We ran DFT-HSE06 on Mg₂BeHgZn₂Te₄S₂ (P1, no. 1) (remark: doubtful: it includes the strain energy of another functional's geometry) and found that its energy of mixing from Mg2BeHgZn2Te6 and Mg2BeHgZn2S6 in the C2 structure is 13.96 meV/atom.